Calculated properties

## IrSi (Pnma), O migration by the interstitial mechanism
PBEsol on rescaled r²SCAN geometries results
remark: not checked against measurements; one hop wasn't confirmed by a DFT saddle, so a barrier may be higher
migration barrier for 3D diffusion without ZPE correction: 1.26 eV
energy barrier to diffusion in 3D with zero-point vibrational energy from r2SCAN: 1.22 eV

## gas-phase dissociation Mo(O)MeCl → Mo(O)Me + Cl
B2GP-PLYP-D3(BJ)//ωB97X-D3(BJ) results
remark: not checked against measurements
bond cleavage energy at 0 K: 4.71 eV

## gaseous BCl2(PH3), name: dichloro(phosphine)boron
ωB97M-V//ωB97X-D3(BJ) results
H(1s) character of the attached electron's orbital at the anion's equilibrium geometry: 67 %
P(3p) character of the attached electron's orbital at the anion's equilibrium geometry: 11 %
B(2s) character of the attached electron's orbital at the anion's equilibrium geometry: 7 %
B(2p) character of the attached electron's orbital at the anion's equilibrium geometry: 5 %
Cl(3p) character of the attached electron's orbital at the anion's equilibrium geometry: 4 %
fraction of the excess-electron orbital not spanned by the occupied free-atom shells at the anion equilibrium geometry: 6 %

## Au (Fm-3m), r2SCAN structure
LAK + Boltzmann transport with a constant relaxation time results
remark: the same calculation in r2SCAN missed its lab check on Hall coefficients for a constant mean free path
normal Hall coefficient at 295 K (low field, negative for n-type conduction): -0.885 ×10⁻¹⁰ m³/C

## polar o-HfO2 co-doped on the cation sublattice with Lu (6.25%) and Ta (6.25%), stress-free, one quasi-random Hf28Lu2Ta2O64 cell, uniform polarization reversal with oxygen crossing the cation planes, through Pbcm
DFT-PBEsol results
remark: the same calculation in r2SCAN+rVV10 missed its lab check; real films switch at far lower fields
intrinsic coercive field from the maximum slope of the switching path, forward: 18.2 MV/cm
backward intrinsic coercive field (maximum-slope estimate from the switching path): 18.4 MV/cm

## amorphous In-Ga-Zn oxide (In:Ga:Zn = 1:4:1), O atom (bonded to 1 In and 2 Ga at 1.83 to 2.11 Å), defect-free, quenched sample 2
r²SCAN with semicore states results
remark: such values missed their lab check; a learned potential made the glass
¹⁷O quadrupole coupling C_Q (eQV_zz/h): -4.52 MHz

## gas-phase dissociative ionization e⁻ + RuMeCl2 → RuCl2 + CH3⁺ + 2 e⁻
CCSD(T)//ωB97X-D3(BJ) results
remark: not checked against measurements
reaction threshold energy from thermochemistry at 0 K: 11.72 eV

## single Co adatom on a 1-ML pseudomorphic Cu overlayer on Mo(110)
r²SCAN+rVV10 results
remark: the added element's arrangement is assumed
shortest adatom–Cu bond length at the saddle point of the hop with the lowest activation energy: 2.29 angstrom
z_TS − z_top(clean) for the lowest-barrier hop: 1.48 angstrom
Bader charge at the transition state of the lowest-barrier hop: 0.10 e
magnitude of the Hirshfeld atomic spin population N↑ − N↓ of the adatom at the easiest hop's saddle point: 2.17 μB

## CH3CH(CH3)CH2CH(CH3)CH3 adsorbed on Ru(0001)
detailed balance with unit sticking on r²SCAN+rVV10//rev-vdW-DF2 results
remark: the same calculation in rev-vdW-DF2 missed its lab check on binding energies
log10 of the desorption rate constant in s⁻¹ at 200 °C: 5.9
log10 of the desorption rate constant in s⁻¹ at 300 °C: 7.7
log10 of the desorption rate constant in s⁻¹ at 400 °C: 8.9

## c-Si, Ag substitutional, net spin 2 μB at charge +1 and 1 μB at charge 0
DFT-r2SCAN results
remark: the spin is unsure; such values missed their lab check
PL FWHM (0 K, electron capture, initial charge +1): 0.05 eV

## reactant complex of the gas-phase reaction HfCpCl3 + HOSiH2OSiH2OH → Hf(OSiH2OSiH2OH)CpCl2 + HCl, singlet; path: proton relay through the neighboring OH; second reactant: a molecular model of a pair of neighbouring silanols; surface modeled: silica
ωB97X-D3(BJ) results
entropy relative to the separated reactants at 298 K and 1 bar: -233.8 J/(mol K)
Hf–O bond length (additional bond between the reactants): 2.35 angstrom
MBO(Hf–O) for the additional bond between reactants 1 and 2: 0.34
Hirshfeld charge of the first reactant fragment: -0.21 e

## amorphous oxide with a metal composition of In:Ga:Zn = 1:2:1, Zn atom (bonded to 4 O and 1 H; to 4 O without the defect; 2.05 Å from the defect) at interstitial H (charge -1; as H on metal; nearest metals Ga at 1.6 Å, Zn at 2.1 Å, Ga at 2.7 Å, Ga at 3.1 Å and Ga at 3.2 Å)
DFT-r2SCAN results
remark: not checked against measurements; a learned potential made the glass; usually not the lowest form at this charge; includes a lasting rearrangement of the glass; without the cell's charged background, about 0.2 eV higher per unit of positive charge; with the core hole its sign may differ
initial-state Zn 1s core-level shift (CLS) from the mean Zn binding energy in the defect-free film: 0.29 eV
initial-state contribution to the Zn 1s binding energy shift, referenced to the same atom with no defect present: 0.48 eV

## *CH2CH → *C2H2 + *H on Al3Ta(110) (Al-terminated)
RPBE//rev-vdW-DF2 results
reaction barrier measured from the adsorbed reactant: 1.24 eV

## amorphous oxide with a metal composition of In:Ga:Zn = 2:2:1, In atom (bonded to 6 O; to 4 O without the defect; 2.77 Å from the defect) at interstitial H (charge -1; as a hydroxyl; nearest metals Zn at 2.4 Å, Zn at 2.5 Å, In at 2.8 Å, In at 2.9 Å and In at 2.9 Å)
HSE06 on r²SCAN geometries results
remark: such values missed their lab check, which had only other elements; a learned potential made the glass; metals trap two of the electrons, and in HSE06 such forms are almost never as stable as charge +1; includes a lasting rearrangement of the glass
quadrupole coupling constant C_Q of ¹¹⁵In: -359 MHz

## amorphous SiO2 with 4.1 × 10¹⁴ Si-CH3 groups/cm², etch step (*O)3Si(CH3) + HCl(g) → (*O)2SiCl(CH3) + *OH (HCl breaking the Si-O back bond), at the Si that starts bonded to O at 1.62, O at 1.64, O at 1.67 and C at 1.85 Å, whose 1.62 Å bond breaks, 1.45 nm² cell
HSE06-D3(BJ)//r²SCAN+rVV10 with a CCSD(T) cluster correction results
remark: not checked against measurements; one patch of a glass that a learned potential made; one site of one small amorphous model
adsorption energy E_ads before reaction (negative = exothermic): -0.30 eV

## SiI2/RuSi(110) (CsCl-type, Ru/Si-terminated)
r²SCAN+rVV10//rev-vdW-DF2 results
remark: the same calculation in rev-vdW-DF2 missed its lab check on binding energies; some starts fell apart, so it may be short-lived
harmonic Gibbs free energy of adsorption at 10 Pa and 200 °C: -1.58 eV
harmonic Gibbs free energy of adsorption at 10 Pa and 300 °C: -1.32 eV
harmonic Gibbs free energy of adsorption at 10 Pa and 400 °C: -1.06 eV

## gas-phase dissociative ionization e⁻ + ZrCl3(acac) → ZrCl2(acac) + Cl⁺ + 2 e⁻, acac: acetylacetonato
PBE0-D3(BJ)//ωB97X-D3(BJ) results
remark: not checked against measurements
reaction threshold energy from thermochemistry at 0 K: 17.07 eV

## zinc blende InP (F-43m, no. 216), missing P atom, charge +1
DFT-r2SCAN results
remark: the vacancy's electrons may be shared out unevenly
average net Bader charge of 2 indium atoms at a distance of 2.1 Å from the defect centre: 0.55 e
Bader atomic charge at a single In site (distance to defect centre: 2.8 Å): 0.73 e
Bader atomic charge at a single In site (distance to defect centre: 2.9 Å): 0.74 e
average net Bader charge of 2 phosphorus atoms at a distance of 4.0 Å from the defect centre: -0.80 e
average net Bader charge of 4 phosphorus atoms at a distance of 4.1 Å from the defect centre: -0.81 e
average net Bader charge of 6 phosphorus atoms at a distance of 4.2 Å from the defect centre: -0.81 e

## dissociation of an isolated SiHBr3 molecule into SiBr3 and H⁻ upon capture of a free electron
ωB97M-V//ωB97X-D3(BJ) results
remark: not checked against measurements
reaction threshold energy from thermochemistry at 0 K: 2.99 eV

## amorphous oxide with a metal composition of In:Ga:Zn = 4:1:1, O atom (bonded to 3 In and 1 Zn at 2.00 to 2.41 Å), defect-free, quenched sample 3
LAK on r²SCAN geometries results
remark: such values missed their lab check; a learned potential made the glass
¹⁷O quadrupole coupling C_Q (eQV_zz/h): -0.80 MHz

## GaN in the sodium chloride structure with Mg occupying 2.08% of the cation positions and O occupying 2.08% of the anion positions, stress-free, one quasi-random Ga47MgN47O cell
DFT (LDA) results
remark: the same calculation in r2SCAN+rVV10 missed its lab check
energy above the wurtzite phase: 840.1 meV per formula unit

## the gas-phase dissociation SiCl3(O2CH) → SiCl2(O2CH) + Cl
r²SCAN-D4//ωB97X-D3(BJ) results
remark: not checked against measurements
bond cleavage energy at 0 K: 4.62 eV

## gas-phase reaction TiCl3(OiPr) → TiCl2(OiPr) + Cl
a collision-limit estimate on r²SCAN-D4//PBE0-D3(BJ) results
remark: not checked against measurements
log10(k∞,max/s⁻¹) at 200 °C: -28.8
log10(k∞,max/s⁻¹) at 300 °C: -20.8
log10(k∞,max/s⁻¹) at 400 °C: -15.1

## the reaction Ti(N(CH3)2)3(Cp)* → Ti(cyclo[CCHCHCHCH])(N(CH3)2)3* + H* on Si-terminated C49-TiSi2(021) (axes a < c < b)
rev-vdW-DF2 results
C–H distance in the transition state, breaking bond: 1.43 angstrom
imaginary frequency of the transition state (magnitude, rigid slab): 827 1/cm
net QTAIM charge on the adsorbate in the transition state: -1.26 e
change in forward activation energy on including zero-point energy: -0.18 eV